Computed values

* beta-NaFeO2-type lithium gallium disulfide: r²SCAN largest principal value of the r2SCAN BTE lattice thermal conductivity tensor at 300 K 13.44 W m-1 K-1, lattice thermal conductivity enhancement on isotopic purification at 300 K (r2SCAN) 2.31 %
* chalcopyrite lithium gallium ditelluride: r2SCAN+rVV10 largest principal value of the r2SCAN BTE lattice thermal conductivity tensor at 300 K 7.19 W m-1 K-1, gain in phonon thermal conductivity at 300 K on removing isotope scattering (r2SCAN with a dispersion correction) 3.02 %
* FeSi-type osmium monosilicide (space group P2_13): r²SCAN largest principal value of the r2SCAN BTE lattice thermal conductivity tensor at 300 K 18.08 W m-1 K-1, fraction of bulk lattice thermal conductivity retained at a grain size of 50 nm at 300 K (r2SCAN) 46.9 %
* Ag2CdGeTe2S2 (space group C2): r²SCAN largest principal value of the r2SCAN BTE lattice thermal conductivity tensor at 300 K 0.53 W m-1 K-1
* Mg3MoN4 (space group Pmn21): r²SCAN largest principal value of the r2SCAN BTE lattice thermal conductivity tensor at 300 K 43.18 W m-1 K-1
* LiSb3O8 (space group P21/c), temperature: 300: r²SCAN largest principal value of the r2SCAN BTE lattice thermal conductivity tensor at 300 K 9.85 W m-1 K-1, r2SCAN-BTE orientationally averaged lattice thermal conductivity at 300 K in the isotopically pure limit 8.11 W m-1 K-1, τ_4ph⁻¹/τ_tot⁻¹ for heat-carrying modes (r2SCAN-BTE, T = 300 K) 3.1 %, phonon MFP at 50% of cumulative κL at 300 K from the Boltzmann transport equation with r2SCAN 65.3 nm, κL along a at 300 K (BTE, r2SCAN) 7.44 W m-1 K-1, lattice thermal cond. κ_latt ∥ b (T = 300 K, r2SCAN, Boltzmann eq.) 9.85 W m-1 K-1
* chernovite (yttrium orthoarsenate): r²SCAN largest principal value of the r2SCAN BTE lattice thermal conductivity tensor at 300 K 17.95 W m-1 K-1
* BaSr2UN4 (space group Fmm2): r²SCAN largest principal value of the r2SCAN BTE lattice thermal conductivity tensor at 300 K 5.66 W m-1 K-1
* magnesium metasilicate post-perovskite (space group Cmcm): r²SCAN largest principal value of the r2SCAN BTE lattice thermal conductivity tensor at 300 K 25.45 W m-1 K-1, lattice thermal conductivity enhancement on isotopic purification at 300 K (r2SCAN) 1.91 %
* AlGeTe3 (space group P-31m): r2SCAN+D4 largest principal value of the r2SCAN BTE lattice thermal conductivity tensor at 300 K 5.19 W m-1 K-1
* AgCuHgS4Si (space group Pc), temperature: 300: r²SCAN largest principal value of the r2SCAN BTE lattice thermal conductivity tensor at 300 K 0.71 W m-1 K-1, r2SCAN-BTE orientationally averaged lattice thermal conductivity at 300 K in the isotopically pure limit 0.64 W m-1 K-1, τ_4ph⁻¹/τ_tot⁻¹ for heat-carrying modes (r2SCAN-BTE, T = 300 K) 26.7 %, phonon MFP at 50% of cumulative κL at 300 K from the Boltzmann transport equation with r2SCAN 40.9 nm, κL along a at 300 K (BTE, r2SCAN) 0.71 W m-1 K-1, lattice thermal cond. κ_latt ∥ b (T = 300 K, r2SCAN, Boltzmann eq.) 0.52 W m-1 K-1
* GeNa2O4Zn (space group Pc): r²SCAN largest principal value of the r2SCAN BTE lattice thermal conductivity tensor at 300 K 7.61 W m-1 K-1
* ordered In0.875Ga0.125P (space group F-43m): r2SCAN+rVV10 largest principal value of the r2SCAN BTE lattice thermal conductivity tensor at 300 K 42.55 W m-1 K-1
* GeS4Zn2 (space group I-42m): r²SCAN largest principal value of the r2SCAN BTE lattice thermal conductivity tensor at 300 K 16.82 W m-1 K-1
* zinc-blende InP (space group F-43m): r²SCAN largest principal value of the r2SCAN BTE lattice thermal conductivity tensor at 300 K 74.32 W m-1 K-1
* MgScO(BO3) (space group Pnma), temperature: 300: r²SCAN largest principal value of the r2SCAN BTE lattice thermal conductivity tensor at 300 K 8.33 W m-1 K-1, r2SCAN-BTE orientationally averaged lattice thermal conductivity at 300 K in the isotopically pure limit 6.49 W m-1 K-1, τ_4ph⁻¹/τ_tot⁻¹ for heat-carrying modes (r2SCAN-BTE, T = 300 K) 11.9 %, phonon MFP at 50% of cumulative κL at 300 K from the Boltzmann transport equation with r2SCAN 16.5 nm, κL along a at 300 K (BTE, r2SCAN) 6.05 W m-1 K-1, lattice thermal cond. κ_latt ∥ b (T = 300 K, r2SCAN, Boltzmann eq.) 8.33 W m-1 K-1
* Ag3CuIn4Te8 (space group P-4): r2SCAN+rVV10 largest principal value of the r2SCAN BTE lattice thermal conductivity tensor at 300 K 1.75 W m-1 K-1
* AsGaMg2N4 (space group Pmn2_1): r²SCAN largest principal value of the r2SCAN BTE lattice thermal conductivity tensor at 300 K 66.70 W m-1 K-1
* GeMoO4 (space group C2/m), temperature: 300: r²SCAN (remark: without scattering by electrons) largest principal value of the r2SCAN BTE lattice thermal conductivity tensor at 300 K 35.12 W m-1 K-1, r2SCAN-BTE orientationally averaged lattice thermal conductivity at 300 K in the isotopically pure limit 31.96 W m-1 K-1, κL along a at 300 K (BTE, r2SCAN) 27.30 W m-1 K-1, lattice thermal cond. κ_latt ∥ b (T = 300 K, r2SCAN, Boltzmann eq.) 35.12 W m-1 K-1, phonon thermal conductivity along the c axis at 300 K from r2SCAN Boltzmann transport calculations 29.38 W m-1 K-1
* Ag2GeO3 (silver metagermanate) (space group P2_12_12_1): r²SCAN largest principal value of the r2SCAN BTE lattice thermal conductivity tensor at 300 K 1.59 W m-1 K-1
* MgZnSeS (space group P3m1): r2SCAN+rVV10 largest principal value of the r2SCAN BTE lattice thermal conductivity tensor at 300 K 18.85 W m-1 K-1
* wurtzite-derived orthorhombic zinc tin nitride (space group Pna2_1): r2SCAN+rVV10 largest principal value of the r2SCAN BTE lattice thermal conductivity tensor at 300 K 48.59 W m-1 K-1
* Be2CuGaTe4 (space group I-42m): r2SCAN+rVV10 largest principal value of the r2SCAN BTE lattice thermal conductivity tensor at 300 K 22.59 W m-1 K-1, gain in phonon thermal conductivity at 300 K on removing isotope scattering (r2SCAN with a dispersion correction) 6.4 %
* kesterite-type CZGeS: r2SCAN+rVV10 largest principal value of the r2SCAN BTE lattice thermal conductivity tensor at 300 K 9.24 W m-1 K-1